Simulation summary

formula  case  method  remark  result
amorphous Ga-Zn oxide (Ga:Zn = 2:1)  O atom (bonded to 2 Ga and 1 Zn; 3.35 Å from the defect) at an O vacancy (charge 0; the missing O was bonded to 2 Ga and 1 Zn; nearest metals Zn at 1.6 Å, Ga at 1.7 Å, Ga at 2.4 Å, Ga at 3.1 Å and Ga at 3.2 Å)  LAK on r²SCAN geometries  such values missed their lab check; a learned potential made the glass; the sign means little, as η is near 1  C_Q(¹⁷O) 4.87 MHz
amorphous In2O3  O atom (bonded to 3 In; 3.61 Å from the defect) at interstitial H (charge -1; as H on metal; nearest metals In at 1.7 Å, In at 3.1 Å, In at 3.1 Å, In at 3.2 Å and In at 3.5 Å)  r2SCAN  such values missed their lab check; a learned potential made the glass; usually not the lowest form at this charge; includes a lasting rearrangement of the glass  C_Q(¹⁷O) 5.39 MHz; ηQ 0.46